Calculated properties

Crystal	Symmetry	System	Functional	d(Si–C) of the most stretched bond at compressive strain εc = 0% [Å]	d(Si–C) of the most stretched bond at compressive strain εc = 0.8% [Å]	d(Si–C) of the most stretched bond at compressive strain εc = 2% [Å]	d(Si–C) of the most stretched bond at compressive strain εc = 4% [Å]	d(Si–C) of the most stretched bond at compressive strain εc = 6% [Å]	d(Si–C) of the most stretched bond at compressive strain εc = 8% [Å]
SiC	P63mc	4H polytype, in compression along [0001], other stresses relaxed	r2SCAN	1.883	1.881	1.877	1.872	1.867	1.862